- Ga2PSb (R3m), +1.2% uniaxial strain along [0001]: r²SCAN mean transverse strain -0.219 %
- 1T-Se2V, -1% uniaxial strain along [0001]: r2SCAN+D3(BJ) mean transverse strain 0.140 %
- AuMg4Pd2Rh (R-3m), -2% uniaxial strain along [0001]: r²SCAN mean transverse strain 0.485 %
- Ag2Au4CdZn (I4/mmm), +2% uniaxial strain along [110]: r²SCAN mean transverse strain -0.903 %
- AlCNSi (P3m1), -1.6% uniaxial strain along [11-20]: r²SCAN mean transverse strain 0.287 %
- Ba3OS2 (P-3m1), +1.6% uniaxial strain along [1-100]: HSE06 mean transverse strain -0.551 %
- Al4P3Sb (R3m), +1.2% uniaxial strain along [0001]: r²SCAN mean transverse strain -0.239 %
- Cl2Fe2OS2Sr2 (I4/mmm), +1% uniaxial strain along [001]: r²SCAN mean transverse strain -0.159 %